Simulation summary

C18H6Ag2N14 [P21/c] was studied in r2SCAN+rVV10, where its mdh* equals 11 m_e, its Nv at room temperature equals 8.9e+20 cm⁻³ and its ΔE(VB1–VB2) equals 0.00 eV.
Fe3Co [P-1] was studied in r²SCAN, where its cobalt electric field gradient (Vzz) equals 1.05 ×10²¹ V/m², its asymmetry parameter of the electric field gradient at Co equals 0.63, its Co NQCC (absolute value) equals 10.7 MHz and its highest Co NQR frequency equals 2.19 MHz.
Ba4SnTe5 [I4] was studied in r2SCAN+rVV10 shifted to the HSE06 gap, where its refractive index at 589 nm (E ⊥ c) equals 2.91 and its n (E ∥ c, λ = 589 nm) equals 2.93.
Gd7O12 [R-3] was studied in r²SCAN, where its resistivity × MFP, worst axis equals 52.3 ×10⁻¹⁶ Ω m² and its degree of transport spin polarisation equals 100 %.
La3CI5 [P-1] was studied in r2SCAN+rVV10, where its shear elastic modulus equals 11.9 GPa, its elastic modulus (E) equals 29.8 GPa, its Poisson's ratio equals 0.25, its density equals 5.22 g cm⁻³, its bulk modulus −V(∂P/∂V) equals 19.9 GPa and its universal anisotropy index A^U equals 0.78.
Within r²SCAN, LaIr2Zn2 [P4/mmm] is found to have a spectral reflectance R(λ) at 450 nm of 50 %, a spectral reflectance R(λ) at 550 nm of 61 %, a spectral reflectance R(λ) at 633 nm of 64 % and a spectral reflectance R(λ) at 650 nm of 64 %.
Within r2SCAN+rVV10, Rb3PaGe2Te6 [C2/m] is found to have a calculated minimum vertical band gap in the presence of SOC of 1.07 eV.
MnPd4Sb [C2/m] was studied in r²SCAN, where its average Mn Bader charge equals 0.95 e, its average Pd Bader charge equals -0.37 e and its average Sb Bader charge equals 0.51 e.